Calculated properties

compound, case, theory, remark, result
InGaZnO4 quenched into the amorphous state at 270 K ps⁻¹, "Zn atom (neighbours O at 1.93, 1.97 and 1.98 Å; nearest metal Ga at 2.93 Å; 1.94 Å from the defect) at an O vacancy (charge +1; the missing O was bonded to 1 In and 2 Zn; nearest metals Zn at 1.9 Å, Zn at 2.0 Å, In at 2.7 Å, Ga at 3.6 Å and Zn at 3.6 Å)", HSE06 on r²SCAN geometries, a learned potential made the glass; this form is never the stable one in HSE06, s-channel spin population in the atom's projector augmented-wave sphere 0.059 electrons; atomic p spin population (PAW sphere) 0.048 electrons; d spin density integrated over the atom's PAW sphere 0.000 electrons
amorphous Ga-Zn-O with Ga:Zn = 1:5, "O atom (neighbours Ga at 1.98 Å (which has 5 O), Zn at 1.99 Å (4 O), Zn at 2.03 Å (5 O), Zn at 2.04 Å (5 O); 2.45 Å from the defect) at interstitial H (charge 0; as H on metal; nearest metals Zn at 1.7 Å, Zn at 1.8 Å, Zn at 3.0 Å, Zn at 3.1 Å and Zn at 3.3 Å)", HSE06 on r²SCAN geometries, a learned potential made the glass; this form is never the stable one in HSE06, s-channel spin population in the atom's projector augmented-wave sphere 0.004 electrons; atomic p spin population (PAW sphere) 0.107 electrons
amorphous In-Ga-Zn oxide (In:Ga:Zn = 1:2:1), "O atom (neighbours Ga at 1.82 Å (which has 3 O), Zn at 1.88 Å (4 O), Zn at 2.06 Å (4 O); 3.15 Å from the defect) at an O vacancy (charge +1; the missing O was bonded to 1 In, 2 Ga and 1 Zn; nearest metals Ga at 1.9 Å, Zn at 2.0 Å, In at 2.3 Å, Ga at 2.5 Å and Ga at 3.1 Å)", r2SCAN, a learned potential made the glass; this form is never the stable one in HSE06, s-channel spin population in the atom's projector augmented-wave sphere 0.003 electrons; atomic p spin population (PAW sphere) 0.061 electrons
amorphous In-Ga-Zn-O (In:Ga:Zn = 2:1:1), "Zn atom (neighbours O at 1.92, 1.94, 1.96 and 2.12 Å; H at 1.73 Å; nearest metal In at 2.93 Å; 1.73 Å from the defect) at interstitial H (charge 0; as H on metal; nearest metals Zn at 1.7 Å, In at 2.5 Å, Ga at 2.6 Å, In at 2.7 Å and In at 2.7 Å)", HSE06 on r²SCAN geometries, a learned potential made the glass; this form is never the stable one in HSE06, s-channel spin population in the atom's projector augmented-wave sphere -0.016 electrons; atomic p spin population (PAW sphere) -0.006 electrons; d spin density integrated over the atom's PAW sphere 0.091 electrons
amorphous In-Zn-O with In:Zn = 2:1, "In atom (neighbours O at 2.10, 2.12, 2.16, 2.18 and 2.41 Å; nearest metal In at 3.27 Å; 3.98 Å from the defect) at an O vacancy (charge +1; the missing O was bonded to 4 In; nearest metals In at 1.7 Å, In at 2.4 Å, In at 2.5 Å, In at 2.8 Å and Zn at 3.6 Å)", HSE06 on r²SCAN geometries, a learned potential made the glass; it may ionize in a larger cell; this form is never the stable one in HSE06, s-channel spin population in the atom's projector augmented-wave sphere 0.005 electrons; atomic p spin population (PAW sphere) 0.001 electrons; d spin density integrated over the atom's PAW sphere 0.002 electrons
amorphous In-Ga-Zn-O (In:Ga:Zn = 10:1:1), "H atom (neighbours Zn at 1.75 Å (which has 4 O), In at 2.23 Å (5 O); nearest O at 2.20 and 2.45 Å) with the most spin in its sphere at interstitial H (charge 0; as H on metal; nearest metals Zn at 1.7 Å, In at 2.2 Å, In at 2.8 Å, In at 3.0 Å and Ga at 3.2 Å)", r2SCAN, a learned potential made the glass; the structure isn't a minimum in HSE06; this form is never the stable one in HSE06, s-channel spin population in the atom's projector augmented-wave sphere 0.204 electrons
amorphous In-Ga-Zn-O (In:Ga:Zn = 5:1:6), "O atom (neighbours Zn at 1.95 Å (which has 4 O), In at 2.10 Å (4 O), In at 2.14 Å (5 O); 2.85 Å from the defect) at an O vacancy (charge +1; the missing O was bonded to 3 In and 1 Zn; nearest metals Zn at 1.8 Å, In at 2.3 Å, In at 2.5 Å, In at 2.8 Å and In at 2.9 Å)", LAK on r²SCAN geometries, a learned potential made the glass; it may ionize in a larger cell; this form is never the stable one in HSE06, s-channel spin population in the atom's projector augmented-wave sphere 0.007 electrons; atomic p spin population (PAW sphere) 0.063 electrons
amorphous Ga-Zn-O with Ga:Zn = 1:2, "O atom (neighbours Ga at 1.85 Å (which has 3 O), Ga at 1.85 Å (4 O), Zn at 2.02 Å (4 O); 5.17 Å from the defect) at an O vacancy holding one H (charge 0; as H on metal; the missing O was bonded to 2 Ga and 2 Zn; nearest metals Ga at 1.8 Å, Zn at 2.6 Å, Zn at 2.8 Å, Zn at 3.3 Å and Ga at 3.4 Å)", r2SCAN, a learned potential made the glass; this form is never the stable one in HSE06, s-channel spin population in the atom's projector augmented-wave sphere 0.004 electrons; atomic p spin population (PAW sphere) 0.058 electrons
amorphous In-Ga-Zn-O (In:Ga:Zn = 1:1:2), "Ga atom (neighbours O at 1.82, 1.83, 1.85 and 1.88 Å; nearest metal Ga at 3.11 Å; 4.9 Å from the defect) at an O vacancy (charge +1; the missing O was bonded to 1 In, 1 Ga and 2 Zn; nearest metals Zn at 2.2 Å, Ga at 2.3 Å, In at 2.5 Å, Zn at 2.7 Å and Zn at 2.9 Å)", HSE06 on r²SCAN geometries, a learned potential made the glass; this form is never the stable one in HSE06, s-channel spin population in the atom's projector augmented-wave sphere 0.002 electrons; atomic p spin population (PAW sphere) 0.002 electrons; d spin density integrated over the atom's PAW sphere 0.001 electrons
amorphous In-Zn-O with In:Zn = 1:1, "Zn atom (neighbours O at 1.93, 1.93 and 1.93 Å; nearest metal In at 2.95 Å; 1.82 Å from the defect) at an O vacancy (charge +1; the missing O was bonded to 3 In and 1 Zn; nearest metals Zn at 1.8 Å, In at 2.1 Å, In at 2.1 Å, In at 2.9 Å and In at 3.1 Å)", r2SCAN, a learned potential made the glass; it may ionize in a larger cell; this form is never the stable one in HSE06, s-channel spin population in the atom's projector augmented-wave sphere 0.030 electrons; atomic p spin population (PAW sphere) 0.040 electrons; d spin density integrated over the atom's PAW sphere 0.013 electrons
amorphous In-Zn-O with In:Zn = 1:2, "In atom (neighbours O at 2.08, 2.14, 2.15, 2.15 and 2.27 Å; nearest metal Zn at 3.05 Å; 4.98 Å from the defect) at an O vacancy (charge +1; the missing O was bonded to 1 In and 2 Zn; nearest metals Zn at 1.9 Å, In at 2.0 Å, Zn at 2.9 Å, Zn at 3.3 Å and Zn at 3.4 Å)", r2SCAN, a learned potential made the glass; it may ionize in a larger cell; this form is never the stable one in HSE06, s-channel spin population in the atom's projector augmented-wave sphere 0.002 electrons; atomic p spin population (PAW sphere) 0.001 electrons; d spin density integrated over the atom's PAW sphere 0.000 electrons
amorphous In-Ga-Zn-O (In:Ga:Zn = 3:2:1), "In atom (neighbours O at 2.08, 2.10, 2.17, 2.18 and 2.29 Å; nearest metal In at 3.20 Å; 2.25 Å from the defect) at an O vacancy (charge +1; the missing O was bonded to 3 In and 1 Ga; nearest metals Ga at 1.8 Å, In at 2.3 Å, In at 2.6 Å, In at 2.7 Å and In at 3.7 Å)", LAK on r²SCAN geometries, a learned potential made the glass; this form is never the stable one in HSE06, s-channel spin population in the atom's projector augmented-wave sphere 0.018 electrons; atomic p spin population (PAW sphere) 0.013 electrons; d spin density integrated over the atom's PAW sphere 0.006 electrons